r2SCAN predicts that Zr2PdAsTe2 [R-3m, no. 166] has a K0 of 100 GPa. r2SCAN gives BaCa8La2Y2Hf16Cu6Te12Se [P4/mmm] a volume per atom of 26.1 Å^3/atom. r2SCAN+rVV10 gives Ca2Cs7H11 [I4/mmm, no. 139] an energy above the convex hull of competing phases of 6 meV per atom. r2SCAN predicts that IrNiAsSe3(001) surface [Pc, no. 7] (remark: may be polar) has a surface energy σ of 0.80 J/m2.